Computed values

| formula | system | method | remark | result |
|---|---|---|---|---|
| an O vacancy near the interface of Al2O3 on Al0.25Ga0.75N(0001) | 1.1 Å into the amorphous Al2O3 from interface 2, the N face, (000-1), of Al0.25Ga0.75N against Al2O3 | HSE06 | one site in one model; one charge is only metastable; the glass itself may hold the carrier; the defect moves or rebonds away from this site; this method missed its lab check | (0/-1) charge transition level above the VBM of Al0.25Ga0.75N 3.99 eV; (-1/-2) charge transition level above the VBM of Al0.25Ga0.75N 4.33 eV |
| H_i at the Si3N4/Al0.25Ga0.75N interface for both polarities of Al0.25Ga0.75N | 1.7 Å into the amorphous Si3N4 from interface 1, the metal face, (0001), of Al0.25Ga0.75N against Si3N4, bonded to 1 N at charge +1, bonded to 1 Ga at charge -1 | TASK | one site in one model; a metastable level in HSE06; the H stays a proton, with its electrons on the stack's own atoms; the same calculation in HSE06 missed its lab check | (0/-1) charge transition level above the VBM of Al0.25Ga0.75N 2.08 eV |